orthorhombic Cu$_5$AuZn$_6$ (space group Cmmm, no. 65) was studied in r2SCAN, where its unscreened Drude plasma energy equals 8.60 eV, its lowest unscreened intraband plasma energy over electric-field directions equals 8.45 eV, its energy of the lowest-lying plasmon equals 11.85 eV, its plasmonic FOM (−Re ε/Im ε) at 633 nm equals 1.9, its opaque-surface solar absorptance α$_{sol}$ equals 18 % and its visible light transmittance of a 10 nm film equals 38 %. orthorhombic NiPd$_4$Au (space group Pmmm, no. 47) was studied in r2SCAN, where its unscreened Drude plasma energy equals 5.41 eV, its lowest unscreened intraband plasma energy over electric-field directions equals 5.00 eV, its plasmonic FOM (−Re ε/Im ε) at 633 nm equals 0.59, its opaque-surface solar absorptance α$_{sol}$ equals 30 %, its visible light transmittance of a 10 nm film equals 24 % and its bandwidth of hyperbolic dispersion equals 0.00 eV. Within r2SCAN, hexagonal titanium(III) nitride (space group P6$_3$/mmc, no. 194) is found to have an unscreened Drude plasma energy of 5.61 eV, a lowest unscreened intraband plasma energy over electric-field directions of 5.24 eV, an energy of the lowest-lying plasmon of 2.71 eV, a threshold photon energy ħω_ib for interband absorption of 0.82 eV, a width of the transparency window above the plasmon of 0.00 eV and a plasmonic FOM (−Re ε/Im ε) at 633 nm of 0.48. In the lab, TiN (Fm-3m) shows a plasma energy of 7 eV. rhombohedral BaCuAl$_2$ (space group R$\bar{3}$m, no. 166) was studied in r2SCAN, where its unscreened Drude plasma energy equals 4.36 eV, its lowest unscreened intraband plasma energy over electric-field directions equals 3.11 eV, its energy of the lowest-lying plasmon equals 10.69 eV, its opaque-surface solar absorptance α$_{sol}$ equals 50 %, its visible light transmittance of a 10 nm film equals 39 % and its bandwidth of hyperbolic dispersion equals 0.00 eV. cubic W$_3$Cr (space group Fm$\bar{3}$m, no. 225) was studied in r2SCAN, where its unscreened Drude plasma energy equals 5.19 eV, its energy of the lowest-lying plasmon equals 16.27 eV, its opaque-surface solar absorptance α$_{sol}$ equals 37 %, its visible light transmittance of a 10 nm film equals 16 % and its average imaginary part of the interband relative permittivity (800–2500 nm) equals 57. Within r2SCAN+rVV10, hexagonal CsMo$_3$Se$_3$ (space group P6$_3$/m, no. 176) is found to have an unscreened Drude plasma energy of 1.67 eV, a lowest unscreened intraband plasma energy over electric-field directions of 0.01 eV, an energy of the lowest-lying plasmon of 0.79 eV, a threshold photon energy ħω_ib for interband absorption of 1.96 eV, a width of the transparency window above the plasmon of 1.17 eV and an opaque-surface solar absorptance α$_{sol}$ of 66 %. monoclinic Ni$_2$RhSi$_2$ (space group C2/m, no. 12) was studied in r2SCAN, where its unscreened Drude plasma energy equals 3.11 eV, its lowest unscreened intraband plasma energy over electric-field directions equals 2.06 eV, its energy of the lowest-lying plasmon equals 21.57 eV, its opaque-surface solar absorptance α$_{sol}$ equals 48 %, its visible light transmittance of a 10 nm film equals 26 % and its bandwidth of hyperbolic dispersion equals 0.00 eV. Within r2SCAN, tetragonal TiNbWZn (space group P4mm, no. 99) is found to have an unscreened Drude plasma energy of 3.89 eV, a lowest unscreened intraband plasma energy over electric-field directions of 3.55 eV, an energy of the lowest-lying plasmon of 20.20 eV, an opaque-surface solar absorptance α$_{sol}$ of 42 %, a visible light transmittance of a 10 nm film of 19 % and a bandwidth of hyperbolic dispersion of 0.00 eV. Within r2SCAN+rVV10, orthorhombic La$_3$Bi$_7$ (space group Cmmm, no. 65) is found to have an unscreened Drude plasma energy of 4.46 eV, a lowest unscreened intraband plasma energy over electric-field directions of 3.57 eV, an energy of the lowest-lying plasmon of 13.54 eV, a plasmonic FOM (−Re ε/Im ε) at 633 nm of 0.22, an opaque-surface solar absorptance α$_{sol}$ of 34 % and a visible light transmittance of a 10 nm film of 19 %. Within r2SCAN, SrCaCu (space group C2/m) is found to have an unscreened Drude plasma energy of 3.50 eV, a lowest unscreened intraband plasma energy over electric-field directions of 3.02 eV, an energy of the lowest-lying plasmon of 8.74 eV, a plasmonic FOM (−Re ε/Im ε) at 633 nm of 1.4, an opaque-surface solar absorptance α$_{sol}$ of 30 % and a visible light transmittance of a 10 nm film of 56 %. Within r2SCAN, monoclinic Pd$_2$Pt$_3$Au (space group C2/m, no. 12) is found to have an unscreened Drude plasma energy of 5.27 eV, a lowest unscreened intraband plasma energy over electric-field directions of 4.98 eV, a plasmonic FOM (−Re ε/Im ε) at 633 nm of 1.0, an opaque-surface solar absorptance α$_{sol}$ of 23 %, a visible light transmittance of a 10 nm film of 22 % and a bandwidth of hyperbolic dispersion of 0.00 eV. Within r2SCAN, Y2PdGa (space group P4/mmm) is found to have an unscreened Drude plasma energy of 3.87 eV, a lowest unscreened intraband plasma energy over electric-field directions of 3.30 eV, an energy of the lowest-lying plasmon of 11.54 eV, a plasmonic FOM (−Re ε/Im ε) at 633 nm of 0.15, an opaque-surface solar absorptance α$_{sol}$ of 43 % and a visible light transmittance of a 10 nm film of 30 %. Within r2SCAN+rVV10, NiSe2 (space group P-3m1) is found to have an unscreened Drude plasma energy of 4.44 eV, a lowest unscreened intraband plasma energy over electric-field directions of 4.34 eV, an energy of the lowest-lying plasmon of 6.08 eV, a plasmonic FOM (−Re ε/Im ε) at 633 nm of 0.25, an opaque-surface solar absorptance α$_{sol}$ of 37 % and a visible light transmittance of a 10 nm film of 20 %. Within r2SCAN, orthorhombic Zn$_5$Ga$_3$ (space group Cmmm, no. 65) is found to have an unscreened Drude plasma energy of 11.44 eV, a lowest unscreened intraband plasma energy over electric-field directions of 11.08 eV, an energy of the lowest-lying plasmon of 13.25 eV, a plasmonic FOM (−Re ε/Im ε) at 633 nm of 1.2, an opaque-surface solar absorptance α$_{sol}$ of 11 % and a visible light transmittance of a 10 nm film of 9 %. Within r2SCAN, tetragonal ScMnPt$_2$ (space group I4/mmm, no. 139) is found to have an unscreened Drude plasma energy of 5.11 eV, a lowest unscreened intraband plasma energy over electric-field directions of 3.66 eV, an energy of the lowest-lying plasmon of 12.43 eV, a plasmonic FOM (−Re ε/Im ε) at 633 nm of 0.24, an opaque-surface solar absorptance α$_{sol}$ of 40 % and a visible light transmittance of a 10 nm film of 30 %. HfZrAu2Ge4 (space group P4mm) was studied in r2SCAN, where its unscreened Drude plasma energy equals 4.58 eV, its lowest unscreened intraband plasma energy over electric-field directions equals 4.09 eV, its energy of the lowest-lying plasmon equals 16.40 eV, its plasmonic FOM (−Re ε/Im ε) at 633 nm equals 0.14, its opaque-surface solar absorptance α$_{sol}$ equals 38 % and its visible light transmittance of a 10 nm film equals 18 %. Within r2SCAN, Ca3Au2Al7 (space group R-3m) is found to have an unscreened Drude plasma energy of 4.77 eV, a lowest unscreened intraband plasma energy over electric-field directions of 3.41 eV, an energy of the lowest-lying plasmon of 12.86 eV, a plasmonic FOM (−Re ε/Im ε) at 633 nm of 0.42, an opaque-surface solar absorptance α$_{sol}$ of 34 % and a visible light transmittance of a 10 nm film of 23 %. Within r2SCAN, rhombohedral Y$_4$IrAg$_3$ (space group R$\bar{3}$m, no. 166) is found to have an unscreened Drude plasma energy of 4.51 eV, a lowest unscreened intraband plasma energy over electric-field directions of 4.33 eV, an energy of the lowest-lying plasmon of 11.82 eV, a plasmonic FOM (−Re ε/Im ε) at 633 nm of 0.39, an opaque-surface solar absorptance α$_{sol}$ of 42 % and a visible light transmittance of a 10 nm film of 48 %. Within r2SCAN, orthorhombic YZrAl$_2$ (space group Pmmm, no. 47) is found to have an unscreened Drude plasma energy of 3.46 eV, a lowest unscreened intraband plasma energy over electric-field directions of 3.19 eV, an energy of the lowest-lying plasmon of 14.84 eV, an opaque-surface solar absorptance α$_{sol}$ of 44 %, a visible light transmittance of a 10 nm film of 25 % and a bandwidth of hyperbolic dispersion of 0.00 eV. tetragonal ZrCuAu (space group I4mm, no. 107) was studied in r2SCAN, where its unscreened Drude plasma energy equals 2.86 eV, its lowest unscreened intraband plasma energy over electric-field directions equals 2.33 eV, its energy of the lowest-lying plasmon equals 12.01 eV, its opaque-surface solar absorptance α$_{sol}$ equals 47 %, its visible light transmittance of a 10 nm film equals 21 % and its bandwidth of hyperbolic dispersion equals 0.00 eV. orthorhombic Y$_6$In$_5$Sn (space group Immm, no. 71) was studied in r2SCAN, where its unscreened Drude plasma energy equals 3.80 eV, its lowest unscreened intraband plasma energy over electric-field directions equals 3.59 eV, its energy of the lowest-lying plasmon equals 12.62 eV, its plasmonic FOM (−Re ε/Im ε) at 633 nm equals 0.19, its opaque-surface solar absorptance α$_{sol}$ equals 38 % and its visible light transmittance of a 10 nm film equals 20 %. SrPt2Au10 (space group Fmmm) was studied in r2SCAN, where its unscreened Drude plasma energy equals 4.62 eV, its lowest unscreened intraband plasma energy over electric-field directions equals 3.92 eV, its plasmonic FOM (−Re ε/Im ε) at 633 nm equals 0.33, its opaque-surface solar absorptance α$_{sol}$ equals 38 %, its visible light transmittance of a 10 nm film equals 28 % and its bandwidth of hyperbolic dispersion equals 0.00 eV. tetragonal Ni$_7$AsP$_2$ (space group I4/mmm, no. 139) was studied in r2SCAN, where its unscreened Drude plasma energy equals 4.09 eV, its lowest unscreened intraband plasma energy over electric-field directions equals 2.15 eV, its energy of the lowest-lying plasmon equals 21.05 eV, its plasmonic FOM (−Re ε/Im ε) at 633 nm equals 0.23, its opaque-surface solar absorptance α$_{sol}$ equals 40 % and its visible light transmittance of a 10 nm film equals 29 %. cubic Ti$_6$In$_2$CO (space group Fm$\bar{3}$m, no. 225) was studied in r2SCAN, where its unscreened Drude plasma energy equals 0.99 eV, its energy of the lowest-lying plasmon equals 14.94 eV, its opaque-surface solar absorptance α$_{sol}$ equals 48 %, its visible light transmittance of a 10 nm film equals 19 % and its average imaginary part of the interband relative permittivity (800–2500 nm) equals 31.